Computed values

The (100) surface of ZnBeCaGe2 (space group P4/nmm) (t_film = 6.1 Å) was studied in DFT (PBE), where its calculated band gap equals 0.0 eV.

Within DFT (PBE), the (110) surface of ordered Sr0.5Ca0.5 (space group P4/mmm) (t_film = 8.6 Å) is found to have a mean distance to the nearest neighbour of 3.986 Å, a distance between the film's outermost nuclei of 5.923 Å and a shortest distance between two atoms of 3.905 Å.

Within r2SCAN+D3(BJ), a two-dimensional structure of Nb2S5 (space group Pmmn) (2 ML) is found to have a calculated band gap of 1.0 eV.

The (010) surface of SnMgO2 (space group P21/m) (5.3 Å film) was studied in DFT (PBEsol), where its ionization potential equals 4.5 eV.

TaWSi4 (space group Cmmm) was studied in DFT (LDA), where its density of states within about 0.2 eV of the Fermi level equals 0.240 states/eV per atom.

Within SCAN, the (010) surface of ordered Sn0.25Si0.75 (space group Fmm2) (H-capped slab of thickness 19.2 Å) is found to have an electron affinity of 3.9 eV.

Within HSE06@PBE, HfSSe (space group P21/m) is found to have a calculated widest gap near the Fermi level of 1.520 eV and a calculated gap between filled and empty levels of 1.520 eV.

The (001) surface of ReW2 (space group Fmmm) (t_film = 19.8 Å) was studied in PET-OMat-S (machine-learned potential), where its surface energy equals 3.1 J/m².

Within DFT (PBE), the point defect Ta_Hf in D023 hafnium trialuminide (25% Ta-doped) is found to have a density of states within about 0.4 eV of the Fermi level of 0.323 states/eV per atom.

The point defect V_Se^{0} (next to 1 Mo and 2 W) in ordered W0.25Mo0.75SeTe (space group Imm2) (24-atom supercell, referenced to the pure elements) was studied in rVV10, where its defect formation energy equals 2.9 eV.

Mg14AlBi (space group P-6m2) was studied in DFT (PBE), where its lattice constant a equals 6.433 Å and its lattice constant c equals 10.22 Å.

Within PBE+D3(BJ), a two-dimensional structure of aluminium nitride is found to have an ionization potential of 5.3 eV.

A neutral Nb vacancy in A15 Nb3Si (space group Pm-3n) (32-atom cell) was studied in DFT (PBEsol) (remark: doubtful), where its density of states within about 0.4 eV of the Fermi level equals 0.930 states/eV per atom.

ordered Mo0.75W0.25GeSi (space group I4mm) was studied in PET-OMat-S (machine-learned potential), where its energy of formation equals -0.2 eV per atom.

The (001) surface of TiGe2O6 (space group C2) (t_film = 5.8 Å) was studied in r2SCAN+rVV10, where its electron affinity equals 4.5 eV.

The (100) surface of NaAg2SbS4 (space group I-42m) (12.1 Å film) was studied in HSE06@PBE, where its calculated smallest direct gap equals 2.116 eV.

Within DFT (PBE), the point defect P_S (site 4 of 5) in Zn3Mg3S5Se (space group P3m1) (20% P-doped) is found to have a lattice constant a of 3.938 Å, a lattice constant c of 19.99 Å, a mean distance from the doped site to its 4 nearest neighbours of 2.512 Å and a change in volume per atom of 0.915 %.

A sheet of InS (space group C2/m) (1 layer) was studied in DFT (LDA), where its electron affinity equals 4.0 eV.

TiAsI (space group P3m1) was studied in DFT (LDA), where its energy of formation equals -0.8 eV per atom.

Within MACE-MPA-0 (machine-learned potential), Sn4CuAu3 (space group P-3m1) is found to have an elastic constant C44 of 19.60 GPa.

Within DFT (PBE), the point defect V_Ge^{0} (site 3 of 15) in ordered Ge0.9375Si0.0625 (space group P3m1) (48-site supercell, μ_Si at the Si-rich limit) is found to have a defect formation energy of 2.3 eV.

Within PBE+D3, a two-dimensional structure of BiSb3Te6 is found to have an electron affinity of 4.3 eV.

ordered Ta0.5Nb0.5Se4 (space group P422) was studied in DFT (PBEsol), where its density equals 6.831 g/cm³, its mean distance to the nearest neighbour equals 2.559 Å, its lattice constant a equals 5.885 Å, its lattice constant c equals 6.357 Å and its mean distance from Se to its 5 nearest neighbours equals 2.778 Å.

A sheet of FeGaCl6 (space group R3) (2 layers) was studied in DFT (LDA) (remark: doubtful), where its work function equals 6.3 eV.